compound	space group	case	functional	remark	result
PZT 50/50	R3m	iridium dopant on a lead site (Ir_Pb), site 3a, first shell 9 × O at 2.77 Å on average, μ_i = μ_i(elemental)	HSE	a lower state may be missing; a hybrid suits this metal reservoir poorly; not checked against measurements	energy of formation for net charge -1 with the electron chemical potential at the VBM 4.89 eV
ordered In0.25Al0.75As	P-43m	calcium dopant on an indium site (Ca_In), ordered alloy, under the most favorable growth conditions for the defect, Δμ_Ca = -2.56 eV and Δμ_In = -0.74 eV relative to the elemental phases	r2SCAN with HSE06 band edges	the defect may not keep this charge in a larger cell; not checked against measurements	energy of formation for net charge +1 with the electron chemical potential at the VBM 2.79 eV
Ga7AlAs8	F-43m	Ru on Al's site, an ordered alloy, in the growth that favours it most, with chemical potentials relative to the elements of -0.6 eV for Ru and -0.88 eV for Al	r2SCAN with HSE06 band edges	not checked against measurements	energy of formation for net charge +1 with the electron chemical potential at the VBM 1.61 eV; energy of formation for net charge 0 with the electron chemical potential at the VBM 2.33 eV; energy of formation for net charge -1 with the electron chemical potential at the VBM 3.64 eV; defect formation energy E^f for a mid-gap Fermi level 2.33 eV
c-boron phosphide	-	potassium in an interstitial position (K_i), best-case growth conditions for incorporation, μ_K = -0.54 eV with the elemental standard state as zero	r2SCAN with HSE06 band edges	a lower state may be missing; not converged with the cell's size; not checked against measurements	energy of formation for net charge +1 with the electron chemical potential at the VBM 10.45 eV; defect formation energy E^f for a mid-gap Fermi level 11.43 eV